{"compound": "amorphous Ga-Zn mixed oxide with a molar Ga-to-Zn ratio of 2:1", "system": "Ga atom (bonded to 4 O at 1.80 to 1.87 Å), non-defective cell, melt-quench realization 3", "method": "r2SCAN", "remark": "such values missed their lab check; a learned potential made the glass", "nuclear quadrupole coupling constant C_Q of ⁷¹Ga [MHz]": 17.2, "electric field gradient asymmetry parameter": 0.75}
{"compound": "tetragonal strontium titanate", "system": "Ir_Ti, net magnetization 2 μB (q = +1), 1 μB (q = 0)", "method": "HSE06", "remark": "the carrier changes its orbital on the way; depends on the cell's size; may include a distortion of the host itself; from an extrapolated curve; such barriers missed their lab check, and real ones can be far lower", "classical barrier for electron capture at charge state +1 (configuration-coordinate diagram) [eV]": 0.19, "hole capture barrier E_b (classical, CCD, initial charge state q = 0) [eV]": 0.19}